Calculated properties

α-cristobalite SiO2(101) with 4.9 single silanols per nm², band of the rock of CH3 bonded to Si (mixed with the antisymmetric Si-C stretch of CH3 bonded to Si; the 2nd highest in wavenumber of 3 such; 2 modes per cell) at the reacting site before the step O-SiMe3* + GaMe3 → O-GaMe2* + SiMe4 (earlier: SiMe3(NMe2) binds at O-H and loses NMe2 as HNMe2), 1.6 nm² cell / DFT (PBEsol) (remark: not checked against measurements) / infrared intensity per cell for polarization perpendicular to the surface: 0.0 km/mol